First-principles data

Ru-site K in amorphous Ru₇₀Ta₃₀, mean over sites
functional: PBEsol on r²SCAN geometries
remark: not checked against measurements; a learned potential made the glass; only 1 site gave a value; sites were chosen for an easy hop of the host's atom
barrier to hop into a neighbouring Ru vacancy: 0.27 eV

Ru-site In in amorphous Ru₅₀Ti₅₀, mean over sites
functional: RPBE on r²SCAN geometries
remark: not checked against measurements; a learned potential made the glass; some hops end in hardly any well; sites were chosen for an easy hop of the host's atom
barrier to hop into a neighbouring Ru vacancy: 0.28 eV

Ru-site Hf in amorphous Ru₇₂B₂₈, mean over sites
functional: PBEsol on r²SCAN geometries
remark: not checked against measurements; a learned potential made the glass; only 1 site gave a value; sites were chosen for an easy hop of the host's atom
barrier to hop into a neighbouring Ru vacancy: 0.41 eV

B on Ru's site in amorphous Ru70Ta30, mean over sites
functional: r2SCAN
remark: not checked against measurements; a learned potential made the glass; sites were chosen for an easy hop of the host's atom
barrier to hop into a neighbouring Ru vacancy: 0.62 eV

Ru-site Zr in amorphous Ru₇₀Ta₃₀, mean over sites
functional: RPBE on r²SCAN geometries
remark: not checked against measurements; a learned potential made the glass; only 2 sites gave a value; sites were chosen for an easy hop of the host's atom
barrier to hop into a neighbouring Ru vacancy: 0.22 eV

Sn on Ru's site in amorphous Ru72B28, mean over sites
functional: RPBE on r²SCAN geometries
remark: not checked against measurements; a learned potential made the glass; only 1 site gave a value; sites were chosen for an easy hop of the host's atom
barrier to hop into a neighbouring Ru vacancy: 0.46 eV